Simulation summary

free-standing (010) slab of monoclinic (P21/c) HfO2 with 5 cation layers, bare; r2SCAN+rVV10 (remark: not checked against measurements; it may have no barrier to the lower form; only metastable); mean cation Bader charge in cation layer 1 (counted from the face with the higher vacuum level) 2.61 e; mean cation Bader charge in cation layer 2 (counted from the face with the higher vacuum level) 2.64 e; mean cation Bader charge in cation layer 3 (counted from the face with the higher vacuum level) 2.65 e; mean cation Bader charge in cation layer 4 (counted from the face with the higher vacuum level) 2.65 e; mean cation Bader charge in cation layer 5 (counted from the face with the higher vacuum level) 2.58 e
unsupported 5-cation-layer ZrO2 (001) slab cleaved from the antipolar Pbca phase, indexed on a 10.1 × 5.3 × 5.1 Å cell, bare; r2SCAN+rVV10 (remark: not checked against measurements); mean cation Bader charge in cation layer 1 (counted from the surface, mean of both faces) 2.59 e; mean cation Bader charge in cation layer 2 (counted from the surface, mean of both faces) 2.67 e; mean cation Bader charge in cation layer 3 (counted from the surface, mean of both faces) 2.68 e